Calculated properties

Q: What does PET-OMat-S (machine-learned potential) give for Cu2CdGeSeS3 (space group P1)?
A: The transverse speed of sound in a polycrystal is 2.333 km/s and the elastic Debye temperature is 281.0 K.

Q: What does r2SCAN meta-GGA give for ordered Ge0.5Si2Sn0.5C2 (space group #156)?
A: The bulk modulus is 156 GPa.

Q: What does DFT-LDA give for VRuCu2 (space group #123)?
A: The lowest optical phonon at the zone centre (negative if imaginary) is 167.8 cm⁻¹.

Q: What does DFT (PBEsol) give for ZnSc2SSe3 (space group #1) (remark: doubtful)?
A: The hole mass (harmonic mean over directions) is 2.446 m_e.